Calculated properties

Calculations on the reaction Mo(CO)6 → Mo(CO)5* + CO* at a full inhibitor layer of ethanol (bound by EtOH → C2H5O* + ½ H2; 6.7 per nm²), less one molecule per cell, on clean tungsten (110) surface (A = 1.48 nm², P = 10 Pa) with transition-state theory on r²SCAN+rVV10 (remark: not checked against measurements; from a constrained structure, not a true saddle; the inhibitors move aside, over an unknown barrier; the reference layer relaxed to a lower form; the top may be a constrained point on the way into the layer; with estimated vibrations) yield an Arrhenius parameter E$_a$ for the rate constant from the adsorbed state at 250 °C of 1.53 eV, a log10(ν / s⁻¹) of the reaction out of the adsorbed state at 250 °C of 10.4, a log10(k/s⁻¹) from the adsorbed state at 250 °C of -4.4 and a log10 of the reactive sticking coefficient at 250 °C of -18.0. Calculations on the reaction [C5H7O2]* + Ru(tmm)(CO)3 → [C5H7O2]Ru(tmm)(CO)2* + CO (Ru(tmm)(CO)3 = tricarbonyl(trimethylenemethane)ruthenium) at a full inhibitor layer of acetylacetone (enol) (bound by Hacac + OH* → C5H7O2* + H2O; 3.3 per nm²) on amorphous HfO2 with 6.7 OH per nm² (1.19 nm² cell, gas at 10 Pa) with transition-state theory on ωB97M-V//r²SCAN+rVV10 (remark: not checked against measurements; one patch of a glass that a learned potential made; with estimated vibrations) yield an Arrhenius parameter E$_a$ for the rate constant from the adsorbed state at 250 °C of 2.14 eV, a log10(k/s⁻¹) from the adsorbed state at 250 °C of -7.4, a log k$_b$ (base 10, backward reaction, s⁻¹) at 250 °C of 8.4 and a log10 of the reactive sticking coefficient at 250 °C of -20.2. With transition-state theory on ωB97M-V//r²SCAN+rVV10, we obtain for the reaction PH2(tBu) → C4H10P* + H* (by P-H scission, with the H going to the surface's O, opening one of the surface's Si-O bonds; PH2(tBu) = (tert-butyl)phosphine) on a-SiO$_2$ (4.1 OH/nm²) (A = 1.45 nm², P = 10 Pa) (remark: r2SCAN+rVV10 missed its lab check on sticking probabilities; a lower path may exist; one patch of a glass that a learned potential made; the slab has a lower form; with estimated vibrations) an Arrhenius parameter E$_a$ for the rate constant from the adsorbed state at 250 °C of 2.70 eV, a log10(k/s⁻¹) from the adsorbed state at 250 °C of -14.8, a log k$_b$ (base 10, backward reaction, s⁻¹) at 250 °C of 0.1 and a log10 of the forward turnover frequency in s⁻¹ at 250 °C, neglecting the reverse reaction of -20.2. With transition-state theory on rev-vdW-DF2//r²SCAN+rVV10, we obtain for the reaction [C2H3O2]* + Mo(cht)(CO)3 → [C2H3O2]Mo(cht)(CO)2* + CO (Mo(cht)(CO)3 = tricarbonyl(cycloheptatriene)molybdenum) at a full inhibitor layer of acetic acid (bound by AcOH + NH2* → C2H3O2* + NH3; 4.3 per nm²), less one molecule per cell, on amorphous Si$_3$N$_4$ with surface densities of 4.3 NH$_2$ and 4.3 NH per nm² (A = 1.16 nm², P = 10 Pa) (remark: not checked against measurements; an unconfirmed saddle; its edge-sharing tetrahedra may be unusually reactive; one patch of a glass that a learned potential made; the slab has a lower form; with estimated vibrations) an Arrhenius parameter E$_a$ for the rate constant from the adsorbed state at 250 °C of 1.64 eV, a log10(k/s⁻¹) from the adsorbed state at 250 °C of -3.1, a log k$_b$ (base 10, backward reaction, s⁻¹) at 250 °C of 6.0 and a log10 of the reactive sticking coefficient at 250 °C of -15.0. Calculations on the reaction O-H* + SiMe3(NMe2) → O-SiMe3* + HNMe2 (SiMe3(NMe2) = (dimethylamino)trimethylsilane) on hydroxylated rutile SnO2(110), with 4.7 terminal OH and 4.7 bridging OH per nm² (1.29 nm² cell, gas at 10 Pa) with transition-state theory on rev-vdW-DF2//r²SCAN+rVV10 (remark: this method missed its lab check on sticking probabilities; a lower path may exist; a lower, reacted state exists; sensitive to the slab's thickness) yield an Arrhenius parameter E$_a$ for the rate constant from the adsorbed state at 250 °C of 0.85 eV, a log10(k/s⁻¹) from the adsorbed state at 250 °C of 3.1, a log k$_b$ (base 10, backward reaction, s⁻¹) at 250 °C of 2.6 and a log10 of the reactive sticking coefficient at 250 °C of -8.7. With transition-state theory on r²SCAN+rVV10, we obtain for the reaction HfCp(NMe2)3 → C11H22HfN3* + H* (by C-H scission; HfCp(NMe2)3 = (cyclopentadienyl)tris(dimethylamido)hafnium) at a full inhibitor layer of trichloro(propyl)silane (bound by Si(nPr)Cl3 → SiC3H7Cl* + 2 Cl*; 1.3 per nm²) on clean ruthenium (0001) surface (A = 1.57 nm², P = 10 Pa) (remark: not checked against measurements; the inhibitors move aside, over an unknown barrier; with estimated vibrations) an Arrhenius parameter E$_a$ for the rate constant from the adsorbed state at 250 °C of 1.18 eV, a log10(ν / s⁻¹) of the reaction out of the adsorbed state at 250 °C of 13.1, a log10(k/s⁻¹) from the adsorbed state at 250 °C of 1.7, a log k$_b$ (base 10, backward reaction, s⁻¹) at 250 °C of 7.2 and a log10 of the reactive sticking coefficient at 250 °C of 0.0. Calculations on the reaction O-H* + Ru(EtCp)2 → O-Ru(EtCp)* + EtCpH (Ru(EtCp)2 = bis(ethylcyclopentadienyl)ruthenium) at a full inhibitor layer of 3-hexyne (bound by hexyne + H* → C6H11*; 2.7 per nm²), less one molecule per cell, on amorphous TiO2 with 4.1 OH per nm² (1.46 nm² cell, gas at 10 Pa) with transition-state theory on r²SCAN+rVV10 (remark: not checked against measurements; an unconfirmed saddle; one patch of a glass that a learned potential made; with estimated vibrations) yield an Arrhenius parameter E$_a$ for the rate constant from the adsorbed state at 250 °C of 2.19 eV, a log10(ν / s⁻¹) of the reaction out of the adsorbed state at 250 °C of 12.7, a log10(k/s⁻¹) from the adsorbed state at 250 °C of -8.4, a log k$_b$ (base 10, backward reaction, s⁻¹) at 250 °C of 1.8 and a log10 of the reactive sticking coefficient at 250 °C of -17.3. With transition-state theory on r²SCAN+rVV10, we obtain for the reaction Ru(EtCp)2 → C14H17Ru* + H* (by C-H scission; Ru(EtCp)2 = bis(ethylcyclopentadienyl)ruthenium) at a full inhibitor layer of 2,2,6,6-tetramethyl-3,5-heptanedione (enol) (bound by Hthd → C11H19O2* + ½ H2; 1.3 per nm²) on clean copper (111) surface (A = 1.48 nm², P = 10 Pa) (remark: not checked against measurements; the inhibitors move aside, over an unknown barrier; with estimated vibrations) an Arrhenius parameter E$_a$ for the rate constant from the adsorbed state at 250 °C of 1.25 eV, a log10(ν / s⁻¹) of the reaction out of the adsorbed state at 250 °C of 13.9, a log10(k/s⁻¹) from the adsorbed state at 250 °C of 1.9, a log k$_b$ (base 10, backward reaction, s⁻¹) at 250 °C of 5.0 and a log10 of the reactive sticking coefficient at 250 °C of -10.2.